Calculated properties

## LiScTe2 (lithium scandium telluride) in R3m
HSE results
calculated bandgap: 2.07 eV